First-principles data

Task: estimate the r2SCAN meta-GGA result for La₂PdRh₂ in Immm, No. 71.
Answer: electronic density of states at the Fermi level N(EF) 0.34 per eV per atom

Task: estimate the r2SCAN meta-GGA result for AsPd₈Sc₂ in P4/mmm, No. 123.
Answer: electronic density of states at the Fermi level N(EF) 0.21 per eV per atom

Task: estimate the r2SCAN meta-GGA result for NbNi₁₄Si in P4/mmm, No. 123.
Answer: electronic density of states at the Fermi level N(EF) 1.10 per eV per atom

Q: What does r2SCAN meta-GGA give for BaPd3In in Imma?
A: The electronic density of states at the Fermi level N(EF) is 0.28 per eV per atom.

Q: What does r2SCAN meta-GGA give for LaNSiTc in P4/nmm, No. 129?
A: The electronic density of states at the Fermi level N(EF) is 0.38 per eV per atom.

Q: What does r2SCAN meta-GGA give for Mn2Pd8Zn in C2/m?
A: The electronic density of states at the Fermi level N(EF) is 0.48 per eV per atom.

Q: What does r2SCAN meta-GGA give for FeNi₄ in I4/m, No. 87?
A: The electronic density of states at the Fermi level N(EF) is 1.01 per eV per atom.

Q: What does r2SCAN meta-GGA give for Cu₄GaNi in C2/m, No. 12?
A: The electronic density of states at the Fermi level N(EF) is 0.39 per eV per atom.